Simulation summary

With ωB97M-V//ωB97X-D3(BJ), we obtain for the gas-phase DEA reaction ZrI$_{4}$ + e⁻ → ZrI$_{3}$⁻ + I (remark: not checked against measurements; a ground state's spin is unsure) a thermochemical threshold E$_{th}$(0 K) of 1.29 eV.